DFT results

Calculations on the reaction H(surface) + HBr(g) → Br(surface) + H2(g) on Si0.5Ge0.5(100)-(2×1), initially with one H on each dimer atom, in which 6.5 H per nm² have been swapped for Br (1.23 nm² surface cell) with RPBE//r2SCAN+rVV10 (remark: r2SCAN+rVV10 missed its lab check on metals; one random arrangement of the alloy) yield a mean reaction energy (from zero up to this coverage) of -0.56 eV and a mean reaction energy (from 4.9 per nm² up to this coverage) of -0.36 eV.

With optB88-vdW//rev-vdW-DF2, we obtain for Ru(C2H5)* + H* → Ru* + C2H6* on Ru(10-15) (remark: this method puts whole depositions too far uphill) a reaction energy (each species adsorbed separately) of 0.34 eV.

Calculations on the reaction CoF2* → CoF* + F* on Co/Si-terminated CoSi(100) with harmonic transition-state theory on r2SCAN+rVV10//rev-vdW-DF2 (remark: the same calculation in rev-vdW-DF2 missed its lab check on barriers; the energy of spin polarization is rev-vdW-DF2's; no saddle, as the path falls straight to the products; the slab's lower magnetic state isn't used) yield a log10 of the forward rate constant in s⁻¹ (200 °C) of 11.4, a log10 of the forward rate constant in s⁻¹ (300 °C) of 11.6, a log10 of the forward rate constant in s⁻¹ (400 °C) of 11.8 and a log10 of the backward rate constant in s⁻¹ (300 °C, per site at unit coverages) of 7.6.

With ωB97M-V//ωB97X-D3(BJ), we obtain for the gas-phase dissociative electron attachment e⁻ + AsEt → As⁻ + C2H5 (remark: not checked against measurements) a thermochemical threshold energy at 0 K of 1.46 eV.

Calculations on NH2 on an unpassivated Ge(100) wafer surface, p(2×2) with buckled dimers (undissociated, 0.78 molecules/nm²) with r2SCAN+rVV10 (remark: this method missed its lab check) yield an adsorption energy (negative if bound) of -2.76 eV.

With TASK, we obtain for a stack of Si3N4 on the polar faces of GaN (interface 1, the Ga face, (0001), of GaN against Si3N4) (remark: one small model of the interface; the same calculation in HSE06 missed its lab check) a valence band offset (VBM of GaN less that of amorphous Si3N4) of -0.61 eV and a conduction band offset (CBM of amorphous Si3N4 less that of GaN) of 2.01 eV.

Calculations on H adsorbed on clean Mo(110), coverage 10.7 nm⁻² (0.84 nm² surface cell) with r2SCAN+rVV10 yield a mean Bader charge before the modification (surface Mo bonded to 2 H of the added atoms) of -0.07 e, a mean Bader charge after the modification (surface Mo bonded to 2 H of the added atoms) of 0.27 e, a mean length of the intact back bonds to Mo before the modification (surface Mo bonded to 2 H of the added atoms) of 2.695 Å and a mean length of the intact back bonds to Mo after the modification (surface Mo bonded to 2 H of the added atoms) of 2.706 Å.

Calculations on Bi on Sn's site in free-standing monolayer 1T-SnS2 with rev-vdW-DF2 (remark: a lower bound, as the guest's own compounds aren't counted; not checked against measurements) yield a formation energy when neutral (Sn-rich, with Bi from solid Bi) of 1.31 eV and a formation energy when neutral (S-rich, with Bi from solid Bi) of 0.20 eV.

With LAK on r2SCAN geometries, we obtain for a Zn atom (bonded to 5 O and 1 H; to 5 O without the defect; 1.80 Å from the defect) at interstitial H (charge -1; as H on metal; nearest metals Ga at 1.6 Å, Zn at 1.8 Å, Zn at 2.8 Å, Ga at 2.9 Å and Ga at 2.9 Å) in gallium zinc oxide (amorphous, 1 Ga per 2 Zn) (remark: such values missed their lab check; a learned potential made the glass; usually not the lowest form at this charge) a quadrupole coupling C_Q of ⁶⁷Zn of -7.4 MHz.

Calculations on [Al(C5H7O2)2(H2O)2]⁺(aq) (octahedral, singlet, ligand bound by 4 carbonyl O; ligand, in any protonation state: acetylacetonate) with ωB97M-V/SMD//B3LYP-D4 with 12 explicit outer waters (remark: a structure keeps a stray imaginary mode) yield a total intrinsic atomic orbital charge on the outer waters of 0.25 e.

Calculations on an O atom (of a hydroxyl; neighbours Ga at 1.87 Å (which has 4 O), Zn at 2.01 Å (4 O); H at 0.969 Å; 0.97 Å from the defect) at interstitial H (charge -1; as a hydroxyl; nearest metals Ga at 2.4 Å, Zn at 2.5 Å, Zn at 2.9 Å, Zn at 2.9 Å and Ga at 3.1 Å) in a-InGaZnO4 model prepared by cooling at 3 K/ps with r²SCAN (remark: not checked against measurements; a learned potential made the glass; metals trap two of the electrons, and in HSE06 such forms are almost never as stable as charge +1; without the cell's charged background, about 0.2 eV higher per unit of positive charge; with the core hole its sign may differ) yield an initial-state O 1s binding-energy shift (relative to its element's mean in the defect-free film) of 0.94 eV and an initial-state O 1s binding-energy shift (relative to the same atom without the defect) of 0.93 eV.

Calculations on an isolated pair of neutral Ti and Sr atoms (lowest electronic state found, spin-unrestricted) with scalar-relativistic r2SCAN (remark: spin-contaminated, so the true ground state's may differ) yield a net number of unpaired spins (2.2 Å apart) of 4, a net number of unpaired spins (2.4 Å apart) of 4 and a net number of unpaired spins (2.6 Å apart) of 4.

Calculations on the aqueous cleavage of the Si-O bond of Si(OSiH3)F2-OSiH3 (a cluster model of SiO2) by F⁻ (3 further explicit waters, etchant at 1 mol/L, associative path) with ωB97M-V/SMD//B3LYP-D4 (remark: this method missed its lab check) yield a Gibbs energy of the fourth transition state relative to the separated reactants (Si-O breaks, 25 °C) of 30.5 kJ/mol and a Gibbs energy of the product complex relative to the separated reactants (25 °C) of 0.7 kJ/mol.

Calculations on gaseous AlH(NiPr2) (name: (diisopropylamido)hydridoaluminium) with ωB97M-V//ωB97X-D3(BJ) yield a Al 3p share of the extra electron's orbital in the relaxed anion of 49 %, a Al 3s share of the extra electron's orbital in the relaxed anion of 33 %, a H 1s share of the extra electron's orbital in the relaxed anion of 11 % and a root-mean-square radius of the extra electron's orbital in the relaxed anion of 2.0 Å.

With transition-state theory on optB88-vdW//r2SCAN+rVV10, we obtain for HfCl4 adsorbed on a full inhibitor layer of (dimethylamino)trimethylsilane (bound by SiMe3(NMe2) → SiC5H14N* + ½ H2; 2.0 per nm²) on bare Cu(100) slab (1.01 nm² supercell) (remark: not checked against measurements; it binds more strongly between the inhibitors; rates may be too high at low temperature; with estimated vibrations) a Arrhenius activation energy of molecular desorption (250 °C) of 0.89 eV, a log10 of the rate constant of molecular desorption in s⁻¹ (150 °C) of 5.3, a log10 of the rate constant of molecular desorption in s⁻¹ (250 °C) of 7.3 and a log10 of the rate constant of molecular desorption in s⁻¹ (350 °C) of 8.7.

With HSE06-D3//r2SCAN+rVV10, we obtain for tBuCOOH adsorbed on diamond(100)-(2×1), with one H on each dimer atom (undissociated, 0.99 molecules/nm²) (remark: not checked against measurements) an adsorption energy (negative if bound) of -0.41 eV.

With RPBE//rev-vdW-DF2, we obtain for the reaction H2O* + Cl* → HCl* + OH* on Al/Rh-terminated RhAl(110) an activation barrier from the separately adsorbed reactants of 0.93 eV.

With DFT-LDA, we obtain for wurtzite AlN with Gd on 8.33% of the cation sites ((0001) film at -3% biaxial strain, one quasi-random Al44Gd4N48 cell, single domain) (remark: not checked against measurements) a piezoelectric constant e33 of 1.16 C/m², a piezoelectric constant e31 of -0.79 C/m², a piezoelectric constant e15 of -0.63 C/m² and a piezoelectric constant e31,f of a clamped film of -1.17 C/m².

Calculations on N2/bixbyite-Y2O3(111) (clean surface) (undissociated, 0.52 molecules/nm²) with HSE06-D3//r2SCAN+rVV10 yield an adsorption energy (negative if bound) of -0.30 eV.

Calculations on a vacuum-separated Hf0.5Zr0.5O2 (001) slab containing 6 cation planes and constructed from the non-centrosymmetric orthorhombic structure (space group Pca2_1) (polar axis c, Hf and Zr in alternate planes, 1×2 cell, with 2 × (OH⁻ added on the positive face and H⁺ added on the negative face), doped with 2 Y for Hf and 1 O vacancy per 53 Å² cell, dopants in the middle layers) with PBEsol on r2SCAN+rVV10 geometries (remark: not checked against measurements; the doped film is only metastable; includes a lasting rearrangement of the host; sensitive to the arrangement of H; its sign can depend on which middle layer the dopants took) yield a change on doping in the vacuum-level step (polarization's positive face minus polarization's negative face) of -0.72 eV.

With rev-vdW-DF2, we obtain for Hacac adsorbed on Si-terminated IrSi(011) (axes b < a < c) (Hacac: acetylacetone (enol)) (remark: this method missed its lab check on binding energies) a harmonic free energy of adsorption at 10 Pa (200 °C) of -0.23 eV, a harmonic free energy of adsorption at 10 Pa (300 °C) of 0.07 eV and a harmonic free energy of adsorption at 10 Pa (400 °C) of 0.37 eV.

Calculations on the reaction Ti-O + H2 → Ti-H + H-O of one molecule with one Ti-O bond in TiO2 in the amorphous state (for one representative 1.92 Å Ti–O bond, attacked Ti coordinated by 6 O, leaving O by 3 Ti, at 102° and 160° to the breaking bond) with rev-vdW-DF2 on r2SCAN+rVV10 geometries (remark: not checked against measurements; a learned potential made the glass; the search is unsure in glasses with a metal) yield an energy of the molecule beside the bond before it reacts (relative to the free gas and the empty glass) of 0.39 eV.

Calculations on the gas-phase reaction Sn(Me-amd)2 + H2O → Sn(OH)(Me-amd) + HMe-amd (Me-amd: N,N'-dimethylacetamidinato) with ωB97M-V//PBE0-D3(BJ) (remark: not checked against measurements; the saddle lies below the separated products; the reactants first form a complex; the barrier from the reactants' complex may be much higher) yield an activation enthalpy at 298 K (one step, from separated reactants) of -20.8 kJ/mol, a Gibbs energy of activation at 298 K and 1 bar (one step, from separated reactants) of 31 kJ/mol, a Gibbs energy of activation at 500 K and 1 bar (one step, from separated reactants) of 65 kJ/mol and a Gibbs energy of activation at 700 K and 1 bar (one step, from separated reactants) of 99 kJ/mol.

Calculations on polar o-HfO2 co-doped with cation-site Nb (6.25%) and anion-site N (3.12%) (relaxed lattice parameters and positions (zero stress), one Hf30Nb2O62N2 SQS, no configurational averaging) with r2SCAN+rVV10 yield a mean Bader charge of Nb of 2.78 e, a mean Bader charge of Hf of 2.73 e, a mean Bader charge of O of -1.36 e and a mean Bader charge of N of -1.59 e.

Calculations on gaseous Bi(SiH3) (name: (silyl)bismuth) with ωB97M-V//ωB97X-D3(BJ) yield a change in the cation's energy on relaxing from the neutral's geometry of -0.12 eV and a change in the anion's energy on relaxing from the neutral's geometry of -0.08 eV.

Calculations on an N atom (bonded to 2 C, and to Si of the surface) of intact adsorbed pyridine on bare (0001) face of beta-Si3N4 (adsorption density 0.67 nm⁻²) with r2SCAN ΔSCF on r2SCAN+rVV10 geometries (remark: its lab check passed, but had no case like this; the surface is metastable, as it has a lower form) yield a core-level N 1s binding energy (from the vacuum level of the adsorbate-free surface, calibrated to one measured line) of 403.67 eV, a core-level N 1s binding-energy shift (relative to the substrate's own line) of 1.03 eV, an initial-state part of the N 1s shift (relative to the substrate's own line) of 0.72 eV and a final-state (screening) part of the N 1s shift (relative to the substrate's own line) of 0.31 eV.

With r2SCAN with HSE06 band edges + a hydrogenic model with r2SCAN's band mass, we obtain for a C atom occupying an As lattice site (C_As) in CuAu-ordered Ga0.5Al0.5As [P-4m2] (alloy with ordered site occupancies) (remark: this method missed its lab check) a transition level above valence band (0/-1) of 0.04 eV and a transition level below conduction band (0/-1) of 1.81 eV.

With optB88-vdW//rev-vdW-DF2, we obtain for CH3Cl adsorbed on Ru/Si-terminated CsCl-type RuSi(110) (remark: the same calculation in rev-vdW-DF2 missed its lab check) an adsorption energy (negative if bound) of -0.49 eV and a formation energy (against CH4(g), HCl(g) and H2(g)) of 0.33 eV.

With r2SCAN + transition-state theory with r2SCAN vibrations, we obtain for the Si vacancy (V_Si) in yttrium monosilicide (YSi) [Cmcm] (remark: this method missed its lab check on diffusion in compounds; uses lower magnetic states in which it wasn't relaxed) a log10 of the defect's own diffusion coefficient in cm²/s at 300 °C (along c) of -10.3.

Calculations on an O atom (bonded to 1 In and 3 Zn; 3.06 Å from the defect) at an O vacancy holding one H (charge -1; as H on metal; the missing O was bonded to 1 In and 3 Zn; nearest metals In at 1.4 Å, Zn at 1.8 Å, Zn at 2.1 Å, Zn at 2.7 Å and Zn at 3.3 Å) in indium zinc oxide (amorphous, 1 In per 3 Zn) with r²SCAN (remark: not checked against measurements; a learned potential made the glass; it may ionize in a larger cell; metals trap two of the electrons, and in HSE06 such forms are almost never as stable as charge +1; without the cell's charged background, about 0.2 eV higher per unit of positive charge; with the core hole its sign may differ) yield an initial-state O 1s binding-energy shift (relative to its element's mean in the defect-free film) of 0.41 eV and an initial-state O 1s binding-energy shift (relative to the same atom without the defect) of -0.03 eV.

With HSEsol, we obtain for a Fe atom occupying a Si lattice site (Fe_Si) in alpha-quartz silicon(IV) oxide (ground-state configuration in each charge state) (remark: the supercell may bias an open shell's anisotropy; not checked against measurements) a lowest principal value of the elastic dipole (positive if it expands the crystal) (charge 0) of -0.7 eV, a middle principal value of the elastic dipole (positive if it expands the crystal) (charge 0) of 1.0 eV and a highest principal value of the elastic dipole (positive if it expands the crystal) (charge 0) of 3.8 eV.

Calculations on the reaction O-H* + B2H6 → O-B2H5* + H2 (first ligand exchange) on hydroxylated α-Al2O3(0001), with 15.3 bridging OH per nm² (1.37 nm² cell) with r2SCAN+rVV10 yield a zero-point correction to the adsorption energy before reaction of 0.05 eV.